* the reaction Ti(HCl)(NH)Cl* → Ti(NH)Cl* + HCl* on N/Ti-terminated TiN(100): rev-vdW-DF2 (remark: freeing the products takes more than this barrier; a reactant or product has no intact minimum) TS Ti···Cl distance (bond cleavage) 3.26 Å, rigid-slab imaginary frequency at the first-order saddle point, given as a positive number 40 1/cm, transition-state net Bader charge of the adsorbate -0.31 e, ZPVE correction to the forward barrier height 0.00 eV
* bare Ir(111) surface, O atom (bonded to 3 Ir of the surface) of reacted RuO4 (split into O3Ru (on Ir) and O (on Ir)), adsorbed at an areal density of 0.98/nm²: r2SCAN+rVV10 (remark: other products may be lower) min. O-Ir bond length (to surface) 2.02 Å, length of the longest bond from oxygen to surface iridium 2.07 Å, height above the topmost non-hydrogen atom of the adsorbate-free surface 1.3 Å
* otherwise bare GaAs(110), reaction PH3(g) + CH3* → PH2* + CH4(g) (exchange with a surface group; the molecule's H atom bonds to the surface group's C atom, and the rest of the molecule stays on the surface) at a surface Ga atom, neighbouring As capped by H, 1.35 nm² simulation cell: HSE06-D3(BJ)//r2SCAN+rVV10 (remark: not checked against measurements) adsorption energy before reaction (negative if bound) -1.05 eV, E_rxn (separated products vs. separated reactants) -0.79 eV, product-complex energy relative to the separated reactants (products adsorbed, not yet desorbed) -1.06 eV, E_des of the gaseous product 0.27 eV
* methylated amorphous SiO2 (a model of SiOCH), with 2.8 Si-CH3 and 1.4 OH per nm², reaction O-H* + MoCl5 → O-MoCl4* + HCl, 1.45 nm² cell, gas at 10 Pa: transition-state theory on r2SCAN+rVV10 (remark: not checked against measurements; one patch of a glass that a learned potential made; the slab may have a lower form) Arrhenius desorption energy E_des of the gaseous product, T = 250 °C 0.20 eV, log10 of the product desorption prefactor in s⁻¹ (250 °C) 14.0, log10(k_des/s⁻¹) of the gaseous product at 250 °C 12.1